First-principles data

hexagonal InScO3 (indium scandium oxide) in #194 by GGA-PBEsol -> volume 13 Å³ per atom